DFT results

r²SCAN gives Ca2Li2Si5O13 (P-1) an elastic constant C44 of 36.8 GPa, an elastic constant C55 of 41.6 GPa, an elastic constant C66 of 42.9 GPa, an elastic constant C14 of 9.9 GPa, an elastic constant C15 of 4.0 GPa and an elastic constant C16 of -5.8 GPa.